Calculated properties

crystal & symmetry & case & method & remark & result \\
\hline
BN & F-43m & interstitial Mg at the perfect screw dislocation, Burgers vector 1/2⟨110⟩, line along ⟨110⟩, lowest core structure found, one defect per 10.2 Å of line & r2SCAN & - & distance from Mg to its nearest atom (at the core, charge 0) 1.82 Å; Löwdin charge of Mg (at the core, charge 0) 1.75 e; distance of its best site from the core's centre (charge 0) 2.6 Å; excess Voronoi volume of its best site in the clean core (charge 0) 3.1 % \\
borosilicate glass with four B for every 15 Si, containing one interstitial Mg atom & - & charge +2, mean over cells' lowest sites & r2SCAN & this method missed its lab check; the glass is a bond-switching model & distance from Mg to its nearest atom 2.02 Å \\